Simulation summary

orthorhombic lead titanium oxide (Amm2, #38) was studied in SevenNet-l3i5 (machine-learned potential), where its lowest ω_opt(Γ) (< 0 if imaginary) equals 63.89 cm-1.
Within RPBE, tetragonal SrNi2As2 (I4/mmm, #139) (under biaxial strain of +1% in the (001) plane) is found to have a lowest ω_opt(Γ) (< 0 if imaginary) of 57.04 cm-1.
Within DFT (LDA), trigonal Mg2CdZnO4 (P3m1, #156) is found to have a lowest ω_opt(Γ) (< 0 if imaginary) of 55.18 cm-1.
lonsdaleite silicon ((0001) in-plane biaxial strain of -2.25%, no out-of-plane cell relaxation) was studied in SCC-DFTB (tight binding), where its lowest ω_opt(Γ) (< 0 if imaginary) equals 121.4 cm-1.
orthorhombic KScTi2O6 (Pmm2, #25) was studied in SevenNet-l3i5 (machine-learned potential), where its lowest ω_opt(Γ) (< 0 if imaginary) equals -59.05 cm-1.
Within PBE+D3(BJ), tetragonal calcium hydride bromide (P4/nmm, #129) (under biaxial strain of +1% in the (001) plane) is found to have a lowest ω_opt(Γ) (< 0 if imaginary) of 87.51 cm-1.
Within EAM (force field), tetragonal Fe2CoPt5 (P4/mmm, #123) is found to have a lowest ω_opt(Γ) (< 0 if imaginary) of 65.24 cm-1.
orthorhombic In2GaP2Sb (Imm2, #44) was studied in DFT-PBEsol, where its lowest ω_opt(Γ) (< 0 if imaginary) equals 59.09 cm-1.
orthorhombic RuV3O8 (Cmmm, #65) was studied in PET-OMat-S (machine-learned potential) (remark: doubtful: it relaxed to a cell whose proportions differ from the given one's by over 8%), where its lowest ω_opt(Γ) (< 0 if imaginary) equals 169.5 cm-1.
Within DFT-PBE, SnGeSi6 (R3m) (+3.6% biaxial strain in the (0001) plane, other dimensions held) is found to have a lowest ω_opt(Γ) (< 0 if imaginary) of 97.15 cm-1.
Within PET-OMat-S (machine-learned potential), hexagonal Zn3B2Ge3C2 (P-6m2, #187) is found to have a lowest ω_opt(Γ) (< 0 if imaginary) of -102.9 cm-1.
Within DFT-PBEsol, Ge2ZrSnO6 (R3m) (at 9 GPa) is found to have a lowest ω_opt(Γ) (< 0 if imaginary) of -65.09 cm-1, an average high-frequency dielectric constant of 5.137, a mean long-wavelength refractive index of 2.266 and an extraordinary minus ordinary refractive index of -0.070.
tetragonal Ca2CuFeO4 (P4/mmm, #123) was studied in SevenNet-l3i5 (machine-learned potential), where its lowest ω_opt(Γ) (< 0 if imaginary) equals -78.39 cm-1.
hexagonal V4C3Si (P6_3/mmc, #194) was studied in PET-MAD-S 1.6 (machine-learned potential), where its lowest ω_opt(Γ) (< 0 if imaginary) equals 69.71 cm-1.
cubic lithium bismuthide was studied in PBE+D3(BJ), where its lowest ω_opt(Γ) (< 0 if imaginary) equals 189.8 cm-1.
InGa3Al2Sb6 (P3m1) was studied in SevenNet-0 (machine-learned potential), where its lowest ω_opt(Γ) (< 0 if imaginary) equals 24.08 cm-1.
Within PET-OMAD-S (machine-learned potential), L12 Ni3Ge (Pm-3m) (at 6 GPa) is found to have a lowest ω_opt(Γ) (< 0 if imaginary) of 182.6 cm-1.
cubic SnSi7 (P-43m, #215) (under biaxial strain of -0.5% in the (001) plane) was studied in DFT (LDA), where its lowest ω_opt(Γ) (< 0 if imaginary) equals 89.93 cm-1.
Within MACE-MPA-0 (machine-learned potential), rhombohedral RuCoNi2Si8 (R-3m, #166) is found to have a lowest ω_opt(Γ) (< 0 if imaginary) of 65.57 cm-1.
Within GFN1-xTB (tight binding), trigonal Si5C4Ge (P3m1, #156) is found to have a lowest ω_opt(Γ) (< 0 if imaginary) of 52.92 cm-1.
Within DFT-PBE, C (Cmcm) is found to have a lowest ω_opt(Γ) (< 0 if imaginary) of 235.7 cm-1.
hexagonal WMoS4 (P-6m2, #187) (pressurized to 1.5 GPa) was studied in SevenNet-0+D3(BJ) (machine-learned potential), where its lowest ω_opt(Γ) (< 0 if imaginary) equals 32.12 cm-1.
Within Stillinger-Weber (force field), tetragonal Cd5S2Se2Te (I-4m2, #119) (uniaxial strain ∥ [001]: -1.5%) is found to have a lowest ω_opt(Γ) (< 0 if imaginary) of 53.74 cm-1.
trigonal Ga6N5P (P3m1, #156) was studied in GFN1-xTB (tight binding), where its lowest ω_opt(Γ) (< 0 if imaginary) equals 43.28 cm-1.
tetragonal TiTaNb2N4 (P4/mmm, #123) was studied in PET-OMat-S (machine-learned potential), where its lowest ω_opt(Γ) (< 0 if imaginary) equals -194.2 cm-1.
Within MACE-MPA-0 (machine-learned potential), orthorhombic TlGaSeTe (Fmmm, #69) is found to have a lowest ω_opt(Γ) (< 0 if imaginary) of -27.17 cm-1.
smithsonite (ZnCO3) (R-3c) (+0.8% biaxial strain in the (0001) plane) was studied in DFT-PBEsol, where its lowest ω_opt(Γ) (< 0 if imaginary) equals 143.3 cm-1, its average high-frequency dielectric constant equals 3.518, its mean long-wavelength refractive index equals 1.876 and its extraordinary minus ordinary refractive index equals -0.260. Experimentally, unstrained ZnCO3 (R-3c) has a refractive index of 1.7. Experimentally, unstrained ZnCO3 (smithsonite, R-3c) has a size of the birefringence of 0.225 (at 589 nm).
Within DFT-PBEsol, cubic CaTiO3 (Pm-3m) (at 6 GPa) is found to have a lowest ω_opt(Γ) (< 0 if imaginary) of -120.1 cm-1.
Within MACE-MPA-0 (machine-learned potential), rhombohedral Hf2Si3C3Sn2 (R3m, #160) is found to have a lowest ω_opt(Γ) (< 0 if imaginary) of -48.71 cm-1.
Within DFT-PBEsol, a sheet of MoS2 (+1.6% uniaxial strain in its plane, at right angles to a shortest lattice vector) is found to have a lowest ω_opt(Γ) (< 0 if imaginary) of 283.0 cm-1.
TiCu (P4/nmm) (-4.5% biaxial strain in the (001) plane, other dimensions held) was studied in DFT (LDA), where its lowest ω_opt(Γ) (< 0 if imaginary) equals 222.0 cm-1.
YScGaN3 (P3m1) was studied in DFT-r2SCAN, where its lowest ω_opt(Γ) (< 0 if imaginary) equals 64.35 cm-1.